At the HSE06 hybrid DFT level, HfTi4Se5Te5 (P3m1) shows a N(E) within ~0.4 eV of E$_F$ of 0.281 states/eV per atom.